La₂Pd₁₇ (R3̄m) | r²SCAN | states at the Fermi level: 1.16 per eV per atom
CaSc₄Cu₅ (P4/mmm) | r²SCAN | reflectance (450 nm): 31 % | reflectance (550 nm): 43 % | reflectance (633 nm): 52 % | reflectance (650 nm): 52 %
La3FeO7 (Cmcm) | r²SCAN+U | field gradient Vzz (Fe): 5.47 ×10²¹ V/m² | field gradient's asymmetry (Fe): 0.28
MnP-type iridium monosilicide (Pnma) | r²SCAN | elastic constant (C11): 501 GPa | elastic constant (C12): 161 GPa | elastic constant (C13): 148 GPa | elastic constant (C22): 221 GPa | elastic constant (C23): 216 GPa | elastic constant (C33): 412 GPa
Zr₄Co₃Rh (R3̄m) | r²SCAN | colour CIELAB (L*): 74 | colour CIELAB (a*): 2 | colour CIELAB (b*): 0.00 | colour CIELAB (C*): 2
Hf4Ni2SbAs (Pm) | r²SCAN | reflectance (450 nm): 41 % | reflectance (550 nm): 41 % | reflectance (633 nm): 45 % | reflectance (650 nm): 45 %
NaInGaI3 (P21/m) | r²SCAN+rVV10 | energy above hull: 67 meV/atom | cohesive energy: 2.60 eV/atom | density: 4.55 g/cm³ | formation energy with spin-orbit coupling: -0.722 eV/atom
Bi₂GaAlO₆ (P2₁/c) | r²SCAN shifted to the HSE06 gap with spin–orbit coupling | onset of direct absorption at 1 per μm: 3.37 eV | computed onset above band gap: 0.27 eV | onset of direct absorption at 10 per μm: 3.54 eV | direct absorption at 589 nm: 0.00 per μm | efficiency of an ideal solar cell 0.5 μm thick by direct absorption: 1.7 %
YSc2Sn (Cmcm) | r²SCAN | log moment slope with log volume: 0.66 | hydrostatic bulk modulus: 64.9 GPa
Mg₃Pd₂Ga (P4/mmm) | r²SCAN | quadrupole coupling size (Ga): 3.08 MHz | highest NQR line (Ga): 1.54 MHz
LaCoGa₃ (I4mm) | r²SCAN | states at the Fermi level per eV per atom of its element (La 5d): 0.29 | states at the Fermi level per eV per atom of its element (La 4f): 0.070 | states at the Fermi level per eV per atom of its element (Co 3d): 0.51 | states at the Fermi level per eV per atom of its element (Ga 4s): 0.032 | states at the Fermi level per eV per atom of its element (Ga 4p): 0.19
Ni7SnAs2 (I4/mmm) | r²SCAN | plasma frequency: 3.78 eV | rms Fermi velocity: 3.74 ×10⁵ m/s | resistivity times mean free path: 14.1 ×10⁻¹⁶ Ω m² | lowest plasma frequency: 2.74 eV | highest plasma frequency: 4.20 eV | resistivity times mean free path along best axis: 11.3 ×10⁻¹⁶ Ω m²
LaGa₂Sn₂ (Cmcm) | r²SCAN | states at Fermi level with spin-orbit coupling: 0.44 per eV per atom
LaY₂Te₃ (P3̄m1) | r²SCAN+rVV10 | width of hyperbolic range: 0.00 eV | mean interband ε2 from 800 to 2500 nm: 3.2
K₂AgYCl₆ (P2₁/c) | r²SCAN+rVV10 shifted to the HSE06 gap | refractive index at long wavelengths: 1.72 | electronic permittivity: 2.96 | refractive index at 589 nm: 1.75 | birefringence at long wavelengths: 0.010 | birefringence at 589 nm: 0.011 | Abbe number: 40
TiFeRuSn (F4̄3m) | r²SCAN | net magnetic moment: 0.00 μB per atom
Rh₂Ge (Fm3̄m) | r²SCAN | states at the Fermi level per eV per atom of its element (Rh 4d): 0.66 | states at the Fermi level per eV per atom of its element (Ge 4s): 0.11 | states at the Fermi level per eV per atom of its element (Ge 4p): 0.19
GeIrO₄ (Cmmm) | r²SCAN | log moment slope with log volume: 2.09 | hydrostatic bulk modulus: 263 GPa
BaCoS2 (P21/m) | r²SCAN shifted to the HSE06 gap | refractive index at long wavelengths: 2.59 | electronic permittivity: 6.70 | refractive index at 589 nm: 3.15 | birefringence at long wavelengths: 0.350 | birefringence at 589 nm: 0.995 | onset of direct absorption at 1 per μm: 2.23 eV
Y₂AlSn₂ (P4/mbm) | r²SCAN | states at the Fermi level: 0.52 per eV per atom
Ti₁₂Zn₃Sb (Pmmm) | r²SCAN | states at the Fermi level: 0.73 per eV per atom
C₂₀H₁₈S₂ (Cmc2₁) | r²SCAN+rVV10 | field gradient Vzz (S): -23.5 ×10²¹ V/m² | field gradient's asymmetry (S): 0.77 | quadrupole coupling size (S): 39.4 MHz | highest NQR line (S): 21.5 MHz
farringtonite-type cobalt(II) phosphate | r²SCAN+U | elastic constant (C46): 0.1 GPa
Ba₂Nb₂TeO₁₀ (Pbca) | r²SCAN | shear modulus: 45.3 GPa | Young's modulus: 115 GPa | Poisson ratio: 0.27 | density: 5.49 g/cm³ | hydrostatic bulk modulus: 80.7 GPa | universal anisotropy index: 0.38
FePd₇ (Fm3̄m) | r²SCAN | formation energy: -0.07 eV per atom
La₂RhRuO₈ (P1̄) | r²SCAN | electron mass (along [1−10]): 16 m_e
Ti₄Sn₂C (I4/mmm) | r²SCAN | nearest neighbours (Ti–C): 2.07 Å | nearest neighbours (Ti–Sn): 2.87 Å
V2Ru5Ir (Cm), 193Ir Mössbauer spectrum | r²SCAN | isomer shift against Ir metal (Ir): 1.48 mm/s
GdPd₂Ge (Pnma) | r²SCAN | resistivity times mean free path along worst axis: 48.9 ×10⁻¹⁶ Ω m² | spin polarisation of current: 4 %
RbGdTe₂O₈ (C2/c) | HSE | computed band gap: 3.88 eV
barium manganate(V) (R3̄m) | r²SCAN+U | mean spins with what they induce (Mn): 2 μB
Cu₂GaF₆ (Pnnm) | r²SCAN | net magnetic moment: 0.11 μB per atom